Computed values

* monoclinic BiSbCl₂ (C2/m, no. 12): r2SCAN+D4 frequency of ²⁰⁹Bi's highest NQR line 257.5 MHz
* tetragonal Bi₂LuO₄Cl (P4/mmm, no. 123): r2SCAN+rVV10 frequency of ²⁰⁹Bi's highest NQR line 47.76 MHz
* tetragonal Bi₂YO₄I (P4/mmm, no. 123): r2SCAN+rVV10 frequency of ²⁰⁹Bi's highest NQR line 36.15 MHz
* rhombohedral Bi₂CdK₄ (R3̄m, no. 166): r2SCAN+rVV10 frequency of ²⁰⁹Bi's highest NQR line 71.94 MHz